Ba2HgPt3Sn4 in P-4m2; HSEsol+SOC; volume 24.1 Å³ per atom
MnCu3Te4 in P-43m; PET-OMat-S (machine-learned potential); lowest optical phonon at the zone centre (negative if imaginary) 50.35 cm⁻¹
Ir4ScTi2V2Y in C222; PBEsol; volume 17.8 Å³ per atom
CrGa2O8Te in Cmmm, -2.4% biaxial strain in the (001) plane; r2SCAN; theoretical band gap 0.31 eV
Lu6P2SbAs3 in Cm; PBEsol+SOC; density of states within about 0.4 eV of the Fermi level 0.155 states/eV per atom
Nb2CoCu in I4/mmm; PET-OMat-S (machine-learned potential) (remark: without LO-TO splitting); highest zone-center phonon frequency 239 cm⁻¹
Fe3Ir in P63/mmc, +3% biaxial strain in the (0001) plane; WC; theoretical band gap 0.00 eV
MgGdPd4In2 in R-3m; MACE-MPA-0 (machine-learned potential); volume 18.6 Å³ per atom